First-principles data

At the r2SCAN meta-GGA level, Zr2NiAs2 [#194] shows a density of states at the Fermi energy of 0.16 per eV per atom. At the r2SCAN meta-GGA level, Zr2Cu4Zn5 [#69] shows a density of states at the Fermi energy of 0.27 per eV per atom. According to r2SCAN meta-GGA, Ta4ZnGe [#124] has a density of states at the Fermi energy of 0.53 per eV per atom. At the r2SCAN meta-GGA level, Li2SrZn2Ge2 [#166] shows a density of states at the Fermi energy of 0.20 per eV per atom. At the r2SCAN meta-GGA level, Mg2Ni2H5 [P4/mmm] shows a density of states at the Fermi energy of 0.13 per eV per atom. At the r2SCAN meta-GGA level, YHf3Al8 [#160] shows a density of states at the Fermi energy of 0.36 per eV per atom. According to r2SCAN meta-GGA, Pd5B [#14] has a density of states at the Fermi energy of 0.31 per eV per atom. At the r2SCAN meta-GGA level, HfPt5As [P4/mmm] shows a density of states at the Fermi energy of 0.36 per eV per atom.